According to HSE06 on r2SCAN+rVV10 geometries, an unsupported (100) nanosheet comprising 8 cationic layers of t-ZrO2 (P42/nmc) (Miller indices based on a 3.6 × 3.6 × 5.2 Å unit cell, each surface carrying 1 extra O in peroxide form per 37 Å² cell) (remark: not checked against measurements; it may have no barrier to the lower form; only metastable; the k-mesh can miss a band edge) has an electron affinity (from the bulk band edge, mean of both faces) of 1.96 eV.

At the r2SCAN+rVV10 level, an unsupported (110) nanosheet comprising 6 cationic layers of t-HfO2 (P42/nmc) (planes indexed in a 3.6 × 3.6 × 5.2 Å lattice, (2×1) surface mesh, bare surfaces, constrained to retain its symmetry) (remark: not checked against measurements; keeps its phase only while its symmetry is held; the k-mesh can miss a band edge) shows an electron affinity (from the bulk band edge, mean of both faces) of 3.14 eV.